Simulation summary

When ordered In₀.₅Al₀.₅P (P4̄m2) (uniaxial strain ε = +2% along [001]) is calculated with PBE, the E_strain is 2.018 meV per atom and the longitudinal stress in uniaxial tension (+) or compression (−) is 1.390 GPa. When InP (indium phosphide) (uniaxial strain ε = -2.25% along [110]) is calculated with rVV10, the E_strain is 3.602 meV per atom and the longitudinal stress in uniaxial tension (+) or compression (−) is -1.924 GPa. When tetragonal BaTiO3 (P4mm) (-0.5% biaxial strain in the (001) plane) is calculated with PBEsol, the E_strain is 0.626 meV per atom and the avg. in-plane stress (+ = tension) is -1.478 GPa. When a 2D sheet of W₃S₅Se (uniaxial ε = +1.5% along the shortest lattice translation) is calculated with Stillinger-Weber (force field), the E_strain is 2.412 meV per atom and the 2D uniaxial stress σ (positive in tension) is 1.776 N/m. When Nb3V2N5 (I4/mmm) (-1% biaxial strain in the (001) plane) is calculated with PET-OMat-S (machine-learned potential), the E_strain is 4.277 meV per atom and the avg. in-plane stress (+ = tension) is -6.851 GPa. We ran SevenNet-l3i5 (machine-learned potential) on SrCaRu₂O₆ (strontium calcium ruthenium oxide) (Imm2) (uniaxial strain ε = +0.75% along [100]) and found that its E_strain is 0.323 meV per atom and its longitudinal stress in uniaxial tension (+) or compression (−) is 1.115 GPa. When La5YO9 (P3m1) (+6.75% shear strain between [0001] and [1-100]) is calculated with PBE, the E_strain is 13.98 meV per atom and the σ_shear is 4.127 GPa. We ran SevenNet-l3i5 (machine-learned potential) on Mn2Fe2Co (Cm) (+2.4% biaxial strain in the (001) plane) and found that its E_strain is 4.840 meV per atom and its avg. in-plane stress (+ = tension) is 2.331 GPa. When Ga₆PN₅ (P31m) (biaxially strained by +1.5% in the (0001) plane, cell otherwise fixed) is calculated with GFN1-xTB (tight binding), the E_strain is 4.288 meV per atom and the avg. in-plane stress (+ = tension) is 3.049 GPa. We ran PBEsol on perovskite KNiF3 (Pm-3m) (+1.6% biaxial strain in the (001) plane) (remark: doubtful) and found that its E_strain is 2.671 meV per atom and its avg. in-plane stress (+ = tension) is 2.643 GPa. When HfNbC2 (P4/mmm) (+0.8% biaxial strain in the (100) plane) is calculated with PET-MAD-S 1.6 (machine-learned potential), the E_strain is 2.555 meV per atom and the avg. in-plane stress (+ = tension) is 4.277 GPa. We ran PET-OMat-S (machine-learned potential) on LuAu3Al7 (R-3c) (-1% uniaxial strain along [11-20]) and found that its E_strain is 0.785 meV per atom and its longitudinal stress in uniaxial tension (+) or compression (−) is -1.391 GPa. We ran PET-OMat-S (machine-learned potential) on MnP-type PdSi (+1.5% equibiaxial strain in (010)) and found that its E_strain is 2.388 meV per atom and its avg. in-plane stress (+ = tension) is 1.604 GPa. We ran MACE-MPA-0 (machine-learned potential) on a sheet of MoO2Br2 (+1% biaxial strain in its plane) and found that its E_strain is 2.014 meV per atom and its average in-plane stress (tensile positive) is 1.004 N/m. We ran Stillinger-Weber (force field) on Cd₂HgTe₃ (cadmium mercury telluride) (I4̄m2) (-1.6% equibiaxial strain in (001)) and found that its E_strain is 3.227 meV per atom and its avg. in-plane stress (+ = tension) is -0.966 GPa. We ran PBE on wurtzite CdSe (P6₃mc) (uniaxial strain ε = +0.5% along [0001]) and found that its E_strain is 0.082 meV per atom and its longitudinal stress in uniaxial tension (+) or compression (−) is 0.274 GPa.